Computed values

- rhombohedral HfMgO$_3$ (R3c, rhombohedral): r²SCAN lowest optical phonon at the zone centre (negative if imaginary) 159.9 cm⁻¹, mean lattice thermal conductivity at 300 K 12.20 W/(m K), lattice thermal conductivity across the c axis at 300 K 11.54 W/(m K), mean lattice thermal conductivity at 300 K with a single isotope of each element 12.30 W/(m K)
- orthorhombic AgYBaSSe$_2$ (Cmcm, orthorhombic): r²SCAN static dielectric constant 15